Computed values

## CaLaAuTe3 (No. 63)
r2SCAN+rVV10 results
mean net atomic charge of Ca from Bader analysis: 1.50 e
mean net atomic charge of La from Bader analysis: 1.72 e
mean net atomic charge of Au from Bader analysis: -0.48 e
mean net atomic charge of Te from Bader analysis: -0.91 e

## RaZrV2O8 (No. 164)
r²SCAN results
effective mass of electrons: 1.40 m₀

## Zn18Al11 (No. 8)
r²SCAN results
mean Bader basin volume V_Bader of Zn: 16.9 Å^3
mean Bader basin volume V_Bader of Al: 14.1 Å^3

## Sc6Ni2Ag (No. 71)
r²SCAN results
mean net atomic charge of Sc from Bader analysis: 1.14 e
mean net atomic charge of Ni from Bader analysis: -2.19 e
mean net atomic charge of Ag from Bader analysis: -2.47 e